Simulation summary

transition-state theory on r2SCAN+rVV10 gives HfCl4 adsorbed on a full inhibitor layer of aniline (bound by aniline → aniline*; 1.3 per nm²) on bare Ir(111) surface (1.59 nm² periodic slab model) (remark: not checked against measurements; with estimated vibrations) a Arrhenius activation energy of molecular desorption (250 °C) of 2.92 eV, a log10 of the prefactor of molecular desorption in s⁻¹ (250 °C) of 17.3, a log10 of the rate constant of molecular desorption in s⁻¹ (150 °C) of -17.5, a log10 of the rate constant of molecular desorption in s⁻¹ (250 °C) of -10.8 and a log10 of the rate constant of molecular desorption in s⁻¹ (350 °C) of -6.3. r2SCAN+rVV10 gives WCl5 adsorbed on bare Mo(110) surface (1.12 nm² periodic slab model) a shortest distance from the molecule's W to the surface's Mo of 2.59 Å, a shortest distance from the molecule's Cl to the surface's Mo of 2.42 Å, an elongation of the molecule's most stretched W-Cl bond on adsorption of 14 % and a net Bader charge of the adsorbed molecule of -1.69 e. rev-vdW-DF2//r2SCAN+rVV10 gives RuO4 adsorbed on a full inhibitor layer of octylphosphonic acid (bound by OctPO3H2 → PC8H18O3* + ½ H2; 5.7 per nm²) on bare Ru(0001) surface (1.57 nm² periodic slab model) (remark: not checked against measurements; includes a rearrangement of the surface) a molecular adsorption energy (negative if bound) of -0.81 eV. optB88-vdW//r2SCAN+rVV10 gives HfCl4 adsorbed on a full inhibitor layer of 1,3-diisopropylimidazol-2-ylidene (bound by IiPr → IiPr*; 1.3 per nm²), less one molecule per cell, on bare Cu(111) surface (1.48 nm² periodic slab model) (remark: not checked against measurements) a molecular adsorption energy (negative if bound) of -1.25 eV. optB88-vdW//r2SCAN+rVV10 gives the reaction Hf(NO3)4 → HfN4O12* (with its ring open) at a full inhibitor layer of acetic acid (bound by AcOH → C2H3O2* + ½ H2; 7.4 per nm²) on bare W(110) surface (1.48 nm² periodic slab model) (remark: not checked against measurements; its electronic state is in doubt; other bonds change too; the inhibitors move aside, over an unknown barrier; the top may be a constrained point on the way into the layer) a transition-state energy (relative to the separated reactants) of 0.67 eV. transition-state theory on r2SCAN+rVV10 gives the reaction [C7H8N]* + HfCl4 → Cl* + [C7H8N]HfCl3 at a full inhibitor layer of p-toluidine (bound by toluidine + OH* → C7H8N* + H2O; 4.2 per nm²) on amorphous HfO2 with 6.7 OH/nm² (cell footprint 1.19 nm², gas pressure set to 10 Pa) (remark: not checked against measurements; an unconfirmed saddle; one patch of a glass that a learned potential made; with estimated vibrations) a Arrhenius activation energy of the reaction from the adsorbed state (250 °C) of 1.16 eV, a log10 of the prefactor of the reaction from the adsorbed state in s⁻¹ (250 °C) of 11.1, a log10 of the rate constant of the reaction from the adsorbed state in s⁻¹ (250 °C) of -0.1, a log10 of the reverse rate constant in s⁻¹ (250 °C) of 3.3 and a log10 of the reaction probability per collision (250 °C) of -13.9. HSE06-D3(BJ)//r2SCAN+rVV10 gives the reaction C3H9Si* + H2O → C3H10OSi + H* at a full inhibitor layer of (dimethylamino)trimethylsilane (bound by SiMe3(NMe2) + H* → SiC3H9* + C2H7N; 2.8 per nm²) on wurtzite CoO(0001) with 5.7 bridging OH per nm² (a model of cobalt's native oxide) (1.40 nm² cell) (remark: r2SCAN+rVV10 missed its lab check on layers' densities and losses) a reaction energy (from the separated reactants to the adsorbed products) of 0.05 eV, a reaction energy (from the separated reactants to the separated products) of 0.84 eV and a desorption energy of the gaseous product of 0.79 eV. transition-state theory on r2SCAN+rVV10 gives the reaction Ru(EtCp)* + H2 → RuH(EtCp)* + H* (with that H on an atom that held the fragment) on hydroxylated monoclinic ZrO2(-111), with 4.5 bridging OH per nm², carrying the product of O-H* + Ru(EtCp)(dmpd) → O-Ru(EtCp)* + Hdmpd (cell footprint 1.33 nm², gas pressure set to 10 Pa) (remark: not checked against measurements; a barrierless path may exist; the reference surface relaxed to a lower form; the surface rearranged as it relaxed; with estimated vibrations) a log10 of the reverse rate constant in s⁻¹ (250 °C) of 3.9. transition-state theory on rev-vdW-DF2//r2SCAN+rVV10 gives the reaction Ru(CO)3(dmbd·H)* + H2 → Ru(CO)2(dmbd·H)(H2)* + CO on TiN(111), with a full layer of O in the places of the next N, and H on one O in three, carrying the product of O-H* + Ru(dmbd)(CO)3 → O-Ru(CO)3(dmbd·H)* (cell footprint 0.93 nm², gas pressure set to 10 Pa) (remark: not checked against measurements) a log10 of the reaction probability per collision (250 °C) of -7.1. r2SCAN+rVV10 gives (cyclopentadienyl)tris(dimethylamido)hafnium adsorbed on (101) surface of α-cristobalite SiO2 with 4.9 single Si-OH groups per nm² (1.63 nm² periodic slab model) (remark: not checked against measurements) a molecular adsorption energy (negative if bound) of -1.15 eV. r2SCAN+rVV10 gives the reaction N-H* + HfCp(NMe2)3 → N-Hf(NMe2)3* + CpH (HfCp(NMe2)3 = (cyclopentadienyl)tris(dimethylamido)hafnium) on non-crystalline Si3N4 with 4.3 surface NH2 and 4.3 surface NH per square nanometer (1.16 nm² periodic slab model) (remark: not checked against measurements; its edge-sharing tetrahedra may be unusually reactive; one patch of a glass that a learned potential made; the slab has a lower form) a reaction energy (from the separated reactants to the adsorbed products) of -0.54 eV, a reaction energy (from the separated reactants to the separated products) of -0.12 eV and a desorption energy of the gaseous product of 0.42 eV. HSE06-D3(BJ)//r2SCAN+rVV10 gives the reaction O-H* + MoCl5 → O-MoCl4* + HCl at a full inhibitor layer of (dimethylamino)trimethylsilane (bound by SiMe3(NMe2) + H* → SiC3H9* + C2H7N; 2.7 per nm²), less one molecule per cell, on amorphous MoO3 with 4.1 OH per nm² (a model of molybdenum's native oxide) (1.46 nm² cell) (remark: not checked against measurements; one patch of a glass that a learned potential made) a reaction energy (from the separated reactants to the separated products) of -0.01 eV. optB88-vdW//r2SCAN+rVV10 gives the reaction O-H* + Hf(NMe2)4 → O-Hf(NMe2)3* + HNMe2 (Hf(NMe2)4 = tetrakis(dimethylamido)hafnium) on hexagonal-phase La2O3(0001) hydroxylated to 10.0 OH groups/nm² (1.20 nm² periodic slab model) (remark: r2SCAN+rVV10 missed its lab check on barriers; a lower path may exist; includes a rearrangement of the surface; other bonds change too; the slab has a lower form; the surface has many forms, and lower ones may exist) an activation barrier (from the adsorbed state) of 0.22 eV. transition-state theory on rev-vdW-DF2//r2SCAN+rVV10 predicts that the reaction acetone → acetone* (bound by its C and its O, with one of the surface's OH pulled off it and onto the C in the product's settled form) on amorphous Al2O3 with 7.2 OH/nm² (cell footprint 1.11 nm², gas pressure set to 10 Pa) (remark: this method missed its lab check on sticking probabilities; a lower path may exist; includes a surface proton's move; one patch of a glass that a learned potential made; the slab has a lower form) has a Arrhenius activation energy of the reaction from the adsorbed state (250 °C) of 1.10 eV, a log10 of the rate constant of the reaction from the adsorbed state in s⁻¹ (250 °C) of 1.4 and a log10 of the forward rate per site in s⁻¹, ignoring the reverse reaction (250 °C) of -3.3. transition-state theory on rev-vdW-DF2//r2SCAN+rVV10 gives the reaction O-H* + Hf(MeCp)2Me(OMe) → O-Hf(MeCp)2(OMe)* + CH4 (Hf(MeCp)2Me(OMe) = methoxo(methyl)bis(methylcyclopentadienyl)hafnium) on amorphous Si2N2O with 1.7 NH2, 3.4 OH and 3.4 NH per nm² (1.18 nm² cell, gas at 10 Pa) (remark: this method missed its lab check on sticking probabilities; its edge-sharing tetrahedra may be unusually reactive; one patch of a glass that a learned potential made; the slab has a lower form; with estimated vibrations) a log10 of the rate constant of the reaction from the adsorbed state in s⁻¹ (250 °C) of 2.0. r2SCAN+rVV10 predicts that H2 adsorbed on a full inhibitor layer of acetic acid (bound by AcOH → C2H3O2* + H*; 3.2 per nm²) on bare C54-TiSi2(001) slab (1.57 nm² periodic slab model) (remark: the slab has a lower form) has a shortest distance from the molecule's H to the surface's O of 2.62 Å and a net Bader charge of the adsorbed molecule of -0.01 e. r2SCAN+rVV10 predicts that GeCl4 adsorbed on Si(110), with one H on each top Si atom (1.25 nm² cell) has a shortest distance from the molecule's Ge to the surface's H of 3.22 Å. transition-state theory on optB88-vdW//r2SCAN+rVV10 predicts that the reaction [C6H5N]H* + Hf(NMe2)4 → [C6H5N]Hf(NMe2)3* + HNMe2 (Hf(NMe2)4 = tetrakis(dimethylamido)hafnium) at a full inhibitor layer of aniline (bound by aniline + OH* → C6H6N* + H2O; 4.9 per nm²) on OH-terminated wurtzite ZnO(0001) with a bridging hydroxyl density of 5.6 nm⁻² (cell footprint 1.44 nm², gas pressure set to 10 Pa) (remark: not checked against measurements; from a constrained structure, not a true saddle; the final products' energy is unknown; the polar slab has an unscreened field; with estimated vibrations) has a log10 of the net rate per site in s⁻¹, ignoring competing reactions (150 °C) of -90.1, a log10 of the net rate per site in s⁻¹, ignoring competing reactions (250 °C) of -74.3 and a log10 of the net rate per site in s⁻¹, ignoring competing reactions (350 °C) of -63.6.